Simulation summary

- ZrTiGeSi3 [C2], (100) slab, 8.7 Å thin film: DFT-LDA density of states within about 0.2 eV of the Fermi level 0.502 states/eV per atom
- Sc2AsSe [R-3m], (11-20) slab, 7.6 Å thin film: r2SCAN+SOC work function 3.51 eV
- LaCrF6 [Fm-3m], (001) slab, 4.2 Å thin film: PET-OMat-S (machine-learned potential) surface energy 0.61 J/m²
- Ta2Co3Cu3 [Cm]: HSE06 hybrid DFT (remark: doubtful: it includes the strain energy of another functional's geometry) formation energy 0.25 eV per atom